Computed values

We ran r2SCAN with half a core hole on an O atom (neighbours Zn at 1.93 Å (which has 4 O), In at 2.15 Å (6 O), In at 2.17 Å (5 O), In at 2.22 Å (5 O)) in amorphous 5:1:3 indium-gallium-zinc oxide (quenched, defect-free, sample ID 2, 1 eV broadening applied, energy calibrant: measured ZnO peak) (remark: such values missed their lab check; a learned potential made the glass) and found that its onset energy of the oxygen K-edge NEXAFS spectrum at the 0.25 Mb level is 531.46 eV, its O K-edge XAS centroid (528–548 eV) is 538.57 eV, its photon energy of the 1st of 3 absorption maxima at the oxygen K edge is 534.7 eV, its position of the 2nd of 3 oxygen K-edge absorption peaks is 537.6 eV and its photon energy at the 3rd of 3 O K-edge absorption maxima is 539.8 eV.
When Al(C2H5)Cp adsorbed on Al/Cu-terminated θ-CuAl2(101) is calculated with r2SCAN+rVV10//rev-vdW-DF2 (remark: the same calculation in rev-vdW-DF2 missed its lab check), the E$_{f}$ [reference phases: Al(s), CH$_{4}$(g), H$_{2}$(g)] is 6.83 eV.
When sphalerite-type AlN with Li and Si occupying 12.5% and 25% of the cation sublattice, respectively (relaxed lattice parameters and positions (zero stress), one Al$_{30}$Si$_{12}$Li$_{6}$N$_{48}$ SQS, no configurational averaging) is calculated with GGA-PBEsol (remark: not checked against measurements), the energy relative to the wurtzite-type (B4) structure is 74.0 meV per formula unit.
We ran rev-vdW-DF2 on Hf(cyclo[CCHCHCHCH])(NH) adsorbed on Hf/N-terminated HfN(100) and found that its Hf-N bond length of the adsorbed species is 2.01 angstrom.
We ran harmonic transition-state theory on optB88-vdW//rev-vdW-DF2 on the elementary step *SiBr$_{2}$N(CH$_{3}$)$_{2}$ → *SiBrN(CH$_{3}$)$_{2}$ + *Br over Sc/Si-terminated ScSi(010) (lattice parameters ordered c < a < b) (remark: the same calculation in rev-vdW-DF2 missed its lab check on barriers; a reactant or product has no intact minimum; further bonds break past the saddle) and found that its log10 of the rate constant of the forward reaction in s⁻¹ at 200 °C is 11.8, its log10 of the rate constant of the forward reaction in s⁻¹ at 300 °C is 12.0 and its log10 of the rate constant of the forward reaction in s⁻¹ at 400 °C is 12.1.
When a single Ti adatom at a B step (with a triangular microfacet) of Rh(111) is calculated with RPBE (remark: the same calculation in r2SCAN+rVV10 missed its lab check on barriers), the upper-terrace diffusion barrier (hopping) is 0.270 eV, the edge-diffusion activation barrier at the lower step edge (hop mechanism) is 0.125 eV, the downhill hopping barrier across the step, from the upper edge is 0.754 eV, the E$_{ES}$ (hopping), descent saddle relative to terrace saddle is 0.611 eV, the E$_{ex}$ for descent of the step (from the upper edge) is 0.206 eV and the additional step-edge barrier for exchange descent, taken as descent saddle energy minus terrace saddle energy is 0.064 eV.
When the ($\mathrm{Al_{C}}$ + $\mathrm{H_{i}}$) complex in diamond (C) (spin magnetic moments of 1 and 0 μB in charge states -1 and -2, respectively) is calculated with DD-r2SCAN (remark: the pair isn't bound at some charges), the mass-weighted displacement ΔQ between charge states -1 and -2 is 0.52 amu^½ Å and the maximum ionic displacement between the -1 and -2 charge states is 0.16 angstrom.
We ran LDA on r2SCAN+rVV10 geometries on a shorted capacitor of tetragonal (P4mm) BaTiO3 (001) between Al(001) electrodes (16 cation planes thick, ending in TiO2 below and BaO above, fcc Al strained to fit the film, started as one domain, polarized toward the top interface, polarity named as it started) (remark: not checked against measurements; the film split into two opposed domains, so its polarization and field are only means; an electrode reconstructed; carriers spilled into the film in r2SCAN+rVV10, so barriers and fields reflect a pinned band edge, not the interface; rough, as the potential in the film isn't linear) and found that its out-of-plane electric field in the film (negative when opposite to the polarization) is -1.3 MV/cm.
When an O atom (of a hydroxyl; neighbours In at 2.17 Å (which has 5 O), In at 2.28 Å (6 O); H at 0.970 Å; 0.97 Å from the defect) at interstitial H (charge -1; as a hydroxyl; nearest metals In at 2.6 Å, Ga at 2.7 Å, In at 2.8 Å, Ga at 2.8 Å and In at 2.8 Å) in amorphous 2:2:1 indium-gallium-zinc oxide is calculated with HSE06 ΔSCF on r2SCAN geometries (remark: a learned potential made the glass; metals trap two of the electrons, and in HSE06 such forms are almost never as stable as charge +1; includes a lasting rearrangement of the glass; without the cell's charged background, about 0.2 eV higher per unit of positive charge), the core-electron binding energy shift ΔCEBE of O 1s from the O mean in the defect-free film is 0.76 eV.
When an O atom (bonded to 3 In and 1 Zn at 1.98 to 2.27 Å) in indium zinc oxide (amorphous, 1 In per 1 Zn) (no defects, quench #7) is calculated with HSE06 on r2SCAN geometries (remark: such values missed their lab check; a learned potential made the glass), the ¹⁷O quadrupolar coupling constant C_Q is -2.65 MHz.
When Ta at the coincidence interface of Mo(110) with β-Si3N4(0001) (one solute atom per 1.05 nm², matched at 15:2 surface cells, rotated by 19.5°, Si3N4 strained by 3.6% and 1.5%) is calculated with r²SCAN (remark: not checked against measurements; an idealized interface, with no sites tried inside the Si3N4; the fracture surfaces are metastable; the parted face has a broken bond, near which the guest sits; includes a transfer of charge that parted faces wouldn't have), the free-surface segregation energy of a solute from a substitutional site in bulk Mo to the Si$_{3}$N$_{4}$ fracture surface (negative if bound) is -0.97 eV.
When the reaction Ru(Me-amd)2(CO)2* → Ru(Me-amd)2(CO)* + CO* on Ru(0001) (Me-amd: N,N'-dimethylacetamidinate) is calculated with rev-vdW-DF2 (remark: this method puts whole depositions too far uphill), the reaction energy with each species adsorbed separately is -0.34 eV.
When Nb on Si's site at the 90° Shockley partial in Si (Fd-3m) (Burgers vector 1/6⟨112⟩, line along ⟨110⟩, glide plane (111), core structure: glide set, with the single-period reconstruction, one defect per 15.4 Å of line) is calculated with HSE06 on r2SCAN geometries (remark: the same calculation in r2SCAN missed its lab check), the binding energy to the dislocation (positive = attractive) at a Fermi level 0.1 eV above the VBM is 1.81 eV and the binding energy to the dislocation (positive = attractive) at a Fermi level 0.98 eV above the VBM is 1.94 eV.
When W_Hf near the a-HfO$_{2}$/monolayer WSe$_{2}$ interface (1.8 Å into the amorphous HfO2 from interface 1, at a site bonded to 5 O, Fermi level at the VBM of monolayer WSe2, against bcc W and hcp Hf) is calculated with HISS (remark: one site in one model; includes a wider rearrangement of the stack; a hybrid's energy for a metal is a doubtful reference; not checked against measurements), the ΔE$_{f}$, charge state +2 is 4.14 eV and the ΔE$_{f}$, charge state +1 is 4.41 eV.
We ran rev-vdW-DF2//r2SCAN+rVV10 on the removal of one surface atom as TiF4(g) on fluorinated anatase-phase TiO$_{2}$(001) with 4.7 nm⁻² of terminal F, after replacing 0.8 nm⁻² O by 2 F each (lateral cell area of 1.28 nm²) (remark: not checked against measurements; a rebuilt layer, which a real surface needn't reach; an upper bound) and found that its energy required for removal at the least strongly held site found, any ligands being taken from the surface is 4.39 eV.
When the reaction Al(CH3CH(CH2)CH3)3Cl* + Co(tmeda)Cl* → Co(CH3CH(CH2)CH3)(tmeda)Cl* + Al(CH3CH(CH2)CH3)2Cl* on Al/Co-terminated CoAl(110) (tmeda: tetramethylethylenediamine) is calculated with r2SCAN+rVV10//rev-vdW-DF2 (remark: the same calculation in rev-vdW-DF2 missed its lab check; the energy of spin polarization is rev-vdW-DF2's; may be too high, as its change with spin is borrowed; only an estimate, as no saddle converged; the slab's lower magnetic state isn't used), the activation energy E$_{a}$ (reference: reactants adsorbed separately) is 2.23 eV.
When $\mathrm{Ag_{Sb}}$ in orthorhombic Sb$_{2}$S$_{3}$ (4c site, 6-fold coordinated by sulfur, average site–S distance 2.84 Å) is calculated with DD-RSH-CAM (remark: a lower state may be missing; less sure for a partly filled d or f shell; a charge may not be stable), the charge-state transition level (-2/-4) referenced to the VBM is 1.66 eV and the charge-state transition level (-2/-4) under the CBM is 0.15 eV.
We ran HSE06 on r2SCAN geometries on an H atom (of a hydroxyl; nearest O at 0.968 and 2.75 Å; its O has Zn at 2.20 Å (which has 4 O), In at 2.24 Å (6 O), In at 2.26 Å (5 O)) at interstitial H (charge -1; as a hydroxyl; nearest metals In at 2.6 Å, Zn at 2.6 Å, In at 2.7 Å, Ga at 2.8 Å and Ga at 3.0 Å) in amorphous 3:2:1 indium-gallium-zinc oxide (remark: such values missed their lab check, which had only other elements; a learned potential made the glass; it may ionize in a larger cell; metals trap two of the electrons, and in HSE06 such forms are almost never as stable as charge +1) and found that its nuclear quadrupole coupling constant C_Q of ²H is 0.304 MHz and its EFG tensor asymmetry is 0.04.
When a Ga atom (bonded to 5 O; 3.80 Å from the defect) at interstitial H (charge -1; as H on metal; nearest metals Ga at 1.5 Å, Ga at 2.4 Å, Ga at 3.1 Å, Ga at 3.2 Å and Ga at 3.3 Å) in a-Ga$_{2}$O$_{3}$ is calculated with HSE06 on r2SCAN geometries (remark: such values missed their lab check; a learned potential made the glass; usually not the lowest form at this charge), the ⁷¹Ga NMR quadrupolar coupling parameter C_Q is -15.2 MHz.
We ran r²SCAN on an O atom (bonded to 4 Zn; 3.48 Å from the defect) at an O vacancy (charge +2; the missing O was bonded to 1 Ga and 3 Zn; nearest metals Ga at 2.1 Å, Zn at 2.3 Å, Zn at 2.4 Å, Zn at 2.5 Å and Zn at 3.2 Å) in gallium zinc oxide (amorphous, 1 Ga per 2 Zn) (remark: such values missed their lab check; a learned potential made the glass) and found that its ¹⁷O quadrupolar coupling constant C_Q is 4.15 MHz and its EFG tensor asymmetry is 0.26.
We ran harmonic transition-state theory on rev-vdW-DF2 on the reaction AlH(CH3)2* → Al(CH3)2* + H* on Al-terminated Al3Ti(110) precovered with 10.0 Cl per nm² (1.4 nm² cell) (remark: this method missed its lab check on clean surfaces' barriers; the surface itself rearranges; an adsorbed state may be short-lived; the layer has a lower arrangement that the search missed; the barrier may be far too high, as the path may not begin at the reactant's lowest pose; the saddle has no imaginary mode on a rigid slab; may include a further rebuilding of the surface) and found that its log10 of the rate constant of the forward reaction in s⁻¹ at 200 °C is 7.8, its log10 of the rate constant of the forward reaction in s⁻¹ at 300 °C is 8.5 and its log10 of the rate constant of the forward reaction in s⁻¹ at 400 °C is 9.1.
When one Ne atom on free-standing monolayer 1H-MoS2 with a vacancy of one Mo and three of its S neighbours (cut from the upper face) (in the upper-side physisorption well) is calculated with r2SCAN+rVV10 (remark: the defect has reconstructed, with an atom moved to another site), the theoretical E$_{g}$ at Γ (77-atom periodic sheet) is 0.99 eV.
When the aqueous conversion of [TeO(C6H5O7)(OH)3]²⁻ (octahedral, singlet, ligand bound by 1 alcohol O and 1 carboxyl O, protonated at carboxyl O) to [TeO(C6H4O7)(OH)2]²⁻ (octahedral, singlet, ligand bound by 1 alcohol O and 2 carboxyl O) (balanced by liquid water; ligand, in any protonation state: citrate) is calculated with LC-ωPBE-D3(BJ)/SMD//B3LYP-D4 with no outer waters (remark: not checked against measurements), the change in standard Gibbs free energy at 25 °C is 9.6 kJ mol⁻¹.
We ran one-shot HSE06 on r2SCAN+rVV10 orbitals and geometries on a freestanding (111)-oriented ZrO$_{2}$ thin film 6 cation layers thick, cut from the ferroelectric orthorhombic Pca2_1 phase (polar axis c, with 1 × (OH⁻ added on the positive face and H⁺ added on the negative face), doped with 1 Al for Zr and 1 interstitial H per 46 Å² cell, dopants in the middle layers) (remark: not checked against measurements) and found that its E$_{sol}$ (from α-Al2O3 and H$_{2}$O, releasing m-ZrO$_{2}$) is 1.059 eV per Al.